Computed values

hexagonal MoC (#194) (in the unit cell of MoN) was studied in LAK, where its N(E) within ~0.2 eV of E_F equals 0.335 states/eV per atom and its average v_F equals 4.096 10⁵ m/s.
Within PBE+D3(BJ), monoclinic WMo₂S₆ (#8) (uniaxial strain ∥ [010]: +1.5%) is found to have a cell volume per atom of 17.4 Å³ per atom.
trigonal Ga₂AlNSb₂ (#156) was studied in DFT-PBE, where its cell volume per atom equals 23.6 Å³ per atom.
Within PBE+D3, CuAu-ordered InGaSb₂ (#115) ((110) biaxial strain, ε = -3%) is found to have a strain energy of 13.00 meV/atom and a mean in-plane stress σ_∥ (positive = tensile) of -2.214 GPa.
Within PBE+D3(BJ), monoclinic Sn₄S₅Se₃ (#6) is found to have a cell volume per atom of 23.7 Å³ per atom.
cubic SnSiSe₄ (#216) was studied in DFT-PBE, where its density equals 2.006 g/cc, its mean NN distance equals 2.350 Å, its a equals 11.53 Å and its average distance from the Se site to its first coordination shell equals 2.276 Å.
Measurements on LaCoO3 (phase not stated) find a saturation moment per atom of 0.14 μB (epitaxial film under tensile strain). Within DFT (LDA), cubic perovskite LaCoO₃ (at 5 gigapascals) (remark: doubtful: the result may owe much to the strain of another method's geometry) is found to have a net magnetic moment μ of 0.30 μB per atom.
Within SevenNet-l3i5 (machine-learned potential), Sr2PbNbO6 (P4/mmm) is found to have an E_form of -2.21 eV/atom.
SnSiO4 (C2221) (+2% biaxial strain in the (001) plane) was studied in DFT-PBEsol, where its maximum first-shell bond length around oxygen equals 1.645 Å.
Within DFT-PBEsol, orthorhombic FePtPdNi (#47) (uniaxial strain ∥ [010]: -1%) is found to have a N(E) within ~0.2 eV of E_F of 0.853 states/eV per atom, an average v_F of 3.205 10⁵ m/s, a spin polarisation in the vicinity of the Fermi level of -53.59 %, a max. atomic spin moment m_s of 3.087 μB, a strain energy of 0.776 meV/atom and a uniaxial stress (tension positive) of -1.746 GPa.
Within DFT-PBEsol, rhombohedral ScGa₂AlSe₆ (#146) (remark: without LO-TO splitting) is found to have a highest-frequency Γ mode without LO–TO splitting of 277 cm^-1.
monoclinic Co₃ZnF₈ (#10) (uniaxial strain ∥ [010]: +1.5%) was studied in WC, where its net magnetic moment μ equals 0.75 μB per atom.